RPBE on rescaled r2SCAN geometries gives N bound to the Nb vacancy in cubic niobium carbide (Fm-3m, no. 225) (N next to 5 Nb, host C displaced off the lattice sites) (remark: not checked against measurements) a binding energy of interstitial nitrogen to the vacancy excluding ZPE (positive for attraction) of 3.74 eV and a zero-point-corrected vacancy binding energy E_bind of interstitial N (ZPE from r2SCAN, positive when binding is favorable) of 3.77 eV.
r2SCAN+rVV10 on rescaled r2SCAN geometries predicts that N bound to the Al vacancy in trigonal Al3Ni2 (P-3m1, no. 164) (the lowest of the inequivalent Al sites, N next to 4 Al, one Ni atom moved from its own site to a site of Al) (remark: not checked against measurements; the lowest interstitial has a host atom off its site, which may take a high barrier to reach; in the undisturbed crystal it would dissolve less, bind to vacancies more strongly and perhaps move faster; includes the vacancy's move to another kind of site) has a binding energy of interstitial nitrogen to the vacancy excluding ZPE (positive for attraction) of 0.92 eV and a zero-point-corrected vacancy binding energy E_bind of interstitial N (ZPE from r2SCAN, positive when binding is favorable) of 0.91 eV.